When Mg4MnSe2Te3 (Imm2) is calculated with HSE06 hybrid DFT (remark: not the ground state), the conduction-band effective mass is 0.18 m_0.

We ran rSCAN on Sr3CaS3O (P4/mmm) and found that its conduction-band effective mass is 0.44 m_0.

We ran DFT-LDA on LiMgTeI (R3m) and found that its conduction-band effective mass is 0.21 m_0.

When magnesium gold selenide (MgAu2Se4) (I4_1/a) is calculated with optPBE-vdW (remark: doubtful: the gap is so narrow that the bands may be inverted), the conduction-band effective mass is 0.69 m_0.

We ran r2SCAN+rVV10 on Cu2MgSiSe2Te2 (C2) and found that its conduction-band effective mass is 0.16 m_0.

When B4Se4Cl3F (Amm2) is calculated with rVV10, the conduction-band effective mass is 0.63 m_0.

When SrCaAlTaO6 (F-43m) is calculated with r2SCAN meta-GGA, the conduction-band effective mass is 0.82 m_0.

We ran rVV10 on Sb2As2TeSe5 (Cm) (remark: doubtful: the gap is so narrow that the bands may be inverted) and found that its conduction-band effective mass is 0.11 m_0.

We ran DFT-LDA on SbAsV2O8 (P2) and found that its conduction-band effective mass is 1.22 m_0.

When Cd3HgSSe3 (Amm2) is calculated with r2SCAN meta-GGA, the conduction-band effective mass is 0.06 m_0.

We ran r2SCAN meta-GGA on Mg4BiSbN6 (Cm) and found that its conduction-band effective mass is 0.22 m_0.

We ran HSE06 hybrid DFT on K6Au2IBr3 (C2) and found that its conduction-band effective mass is 0.85 m_0.